Simulation summary

Within LDA, NiCu2Al (R-3m, #166) (under uniaxial strain of +2.25% in the [0001] direction, other dimensions fixed) is found to have a mean density of states in a window of roughly ±0.2 eV centred on EF of 0.617 states/eV per atom and a Fermi-surface average of vF of 4.440 10⁵ m/s. HgBiO2 (P4mm, #99) was studied in PBE+D4+U, where its mean density of states in a window of roughly ±0.2 eV centred on EF equals 1.016 states/eV per atom and its Fermi-surface average of vF equals 1.569 10⁵ m/s. Cu6AlGe (Pmm2) was studied in vdW-DF-cx, where its mean density of states in a window of roughly ±0.2 eV centred on EF equals 0.278 states/eV per atom. Si2CGe (Pm, #6) (under an applied pressure of 1.5 GPa) was studied in PW91, where its mean density of states in a window of roughly ±0.2 eV centred on EF equals 0.063 states/eV per atom. ZrTiSiGe (Pm) (at 4 GPa) was studied in PBEsol, where its mean density of states in a window of roughly ±0.2 eV centred on EF equals 0.521 states/eV per atom. Within r2SCAN, Ta4Ru2N3 (C2/m) (-0.75% biaxial strain in the (001) plane) is found to have a mean density of states in a window of roughly ±0.2 eV centred on EF of 0.580 states/eV per atom, a strain energy of 1.965 meV/atom and a mean biaxial stress (tension positive) of -2.931 GPa. Within TPSS, TiMoGe (P3m1, #156) is found to have a mean density of states in a window of roughly ±0.2 eV centred on EF of 0.705 states/eV per atom and a Fermi-surface average of vF of 2.311 10⁵ m/s. rutile-type WO2 (under an applied pressure of 2.5 GPa) was studied in rVV10, where its mean density of states in a window of roughly ±0.2 eV centred on EF equals 0.271 states/eV per atom. MoNi (P-6m2) was studied in PBEsol, where its mean density of states in a window of roughly ±0.2 eV centred on EF equals 0.966 states/eV per atom, its Fermi-surface average of vF equals 4.429 10⁵ m/s, its orientationally averaged unscreened plasma frequency equals 6.952 eV, its in-plane Drude plasma frequency equals 7.334 eV, its c-axis Drude plasma frequency equals 6.115 eV and its ρ0λ averaged over transport directions equals 5.594 10⁻¹⁶ Ω m². Within PBEsol, MoNBr (Cmmm, #65) (under an applied pressure of 6 GPa) is found to have a mean density of states in a window of roughly ±0.2 eV centred on EF of 0.716 states/eV per atom. LaNi4Cu (P-6m2, #187) (+1% [0001] uniaxial strain) was studied in PBEsol, where its mean density of states in a window of roughly ±0.2 eV centred on EF equals 0.959 states/eV per atom, its spin polarization near EF equals -24.06 %, its maximum site-projected spin moment equals 0.132 μ_B, its strain energy equals 0.959 meV/atom and its uniaxial stress (tension positive) equals 1.989 GPa. Within LDA, YFeO3 (P63/mmc) (no spin) is found to have a mean density of states in a window of roughly ±0.2 eV centred on EF of 1.260 states/eV per atom. Ru5Ni (P-6m2) was studied in r2SCAN, where its mean density of states in a window of roughly ±0.2 eV centred on EF equals 0.947 states/eV per atom. Within LDA, Co4NiGe (P-6m2) (at 2.5 GPa) is found to have a mean density of states in a window of roughly ±0.2 eV centred on EF of 1.429 states/eV per atom, a spin polarization near EF of -66.62 % and a maximum site-projected spin moment of 1.366 μ_B. Ta3Ge2Si4 (C2, #5) (+1% [100] uniaxial strain) was studied in PBE, where its mean density of states in a window of roughly ±0.2 eV centred on EF equals 0.375 states/eV per atom, its strain energy equals 1.355 meV/atom and its uniaxial stress (tension positive) equals 2.928 GPa. HfTaGe2Si2 (C2, #5) was studied in rSCAN, where its mean density of states in a window of roughly ±0.2 eV centred on EF equals 0.271 states/eV per atom.